Relaxed structures from a DFT study of Zn on B's site in Al7BN8 (Cm)

They can include metastable forms and reference structures, such as a clean host or a free molecule. Learned potentials proposed many of the starting structures, and made any amorphous part.

A periodic cell (Al42B5N48Zn, charge +1, net moment 2 μB), relaxed in HSE06 with forces of up to 0.15 eV/Å left:
96
Lattice="9.7657 0 0.0055 4.8829 -9.1373 0.0027 -0.0177 0 -10.5579" pbc="T T T"
Al -0.011 0 -10.555
Al 4.998 -6.081 -10.54
N 12.892 -6.093 -10.533
Al 9.88 -3.058 -10.538
N 8.009 -3.046 -10.536
N 3.113 -0.001 -10.511
Al 4.997 0 -10.537
Al 7.361 -7.587 -9.71
N 10.383 -7.586 -9.661
Al 12.253 -7.588 -9.67
Al 2.474 -1.551 -9.713
N 5.499 -1.552 -9.665
Al 7.369 -1.553 -9.673
N 5.482 -7.632 -9.635
Al 2.478 -4.621 -9.638
N 10.36 -4.596 -9.62
N 5.478 -4.541 -9.623
Al 7.361 -4.518 -9.635
N 10.361 -1.506 -9.631
N 3.131 -1.7 -7.953
Al 9.904 -7.563 -7.878
Al 4.88 -7.547 -7.883
N 8.016 -7.439 -7.949
Al 5.021 -1.574 -7.881
Al 9.758 -1.592 -7.879
N 12.742 -7.491 -7.8
N 3.025 -4.77 -7.785
Al 4.94 -4.584 -7.849
Al 9.822 -4.556 -7.846
N 7.907 -4.37 -7.781
N 7.853 -1.652 -7.803
Zn 2.618 -0.002 -7.146
N 5.536 -6.093 -6.986
N 10.602 -6.069 -6.99
B 12.211 -6.081 -6.989
Al 7.374 -5.994 -6.977
Al 2.488 -3.145 -6.981
N 5.716 -3.07 -6.995
B 7.327 -3.056 -6.998
N 10.417 -3.046 -6.984
N 0.484 -0.002 -7.009
N 5.466 0 -6.996
Al 7.354 -0.003 -6.975
N 12.746 -6.1 -5.394
N 7.862 -3.042 -5.397
Al 4.874 -6.091 -5.269
N 3.123 -3.053 -5.253
Al 9.755 -3.05 -5.267
Al 9.838 -9.136 -5.218
N 8.006 -6.087 -5.248
Al 9.889 -6.085 -5.244
Al 5.005 -3.055 -5.248
Al 0.06 -0.001 -5.187
N 7.954 -0.002 -5.233
N 3.066 -0.001 -5.027
Al 2.497 -4.555 -4.359
N 5.499 -4.599 -4.355
Al 7.379 -4.585 -4.355
N 10.382 -4.541 -4.352
N 5.483 -7.589 -4.339
N 10.389 -7.616 -4.332
Al 12.263 -7.628 -4.337
Al 7.358 -7.515 -4.27
Al 2.471 -1.626 -4.278
N 10.364 -1.552 -4.338
N 5.505 -1.522 -4.337
Al 7.38 -1.512 -4.339
Al 4.951 -7.621 -2.553
Al 9.848 -7.594 -2.555
Al 4.958 -4.561 -2.579
Al 9.84 -4.577 -2.576
Al 4.964 -1.544 -2.559
Al 9.834 -1.517 -2.552
N 12.803 -7.749 -2.499
N 7.929 -7.459 -2.463
N 7.923 -4.692 -2.519
N 3.041 -4.447 -2.523
N 3.044 -1.681 -2.469
N 7.921 -1.389 -2.502
N 5.712 -6.085 -1.73
B 7.346 -6.064 -1.701
N 10.435 -6.08 -1.707
Al 12.27 -6.089 -1.697
B 2.461 -3.075 -1.708
N 5.55 -3.057 -1.71
N 10.595 -3.052 -1.728
Al 7.387 -3.05 -1.7
N 0.671 -0.001 -1.712
Al 2.508 -0.001 -1.692
N 5.709 0 -1.734
B 7.343 -0.001 -1.717
N 7.862 -6.05 -0.157
N 2.977 -3.089 -0.16
N 7.872 -0.001 -0.132
Al 9.763 -6.081 -0.001
Al 4.879 -3.057 -0.004
